DD-r2SCANH predicts that a Pd-on-Ge substitution (PdGe) in scheelite ZrGeO4 (1 in 4) has a calculated widest gap near the Fermi level of 3.762 eV and a calculated gap between filled and empty levels of 3.762 eV.
r2SCAN gives an Ag-on-Cd substitution (AgCd) (site 4 of 7) in ordered Cd0.875Zn0.125S0.25Se0.75 [Pm] (1 in 14) a lattice constant a of 7.389 Å, a lattice constant b of 4.208 Å, a lattice constant c of 14.06 Å, a mean distance from the doped site to its 4 nearest neighbours of 2.623 Å and a change in volume per atom of -0.599 %.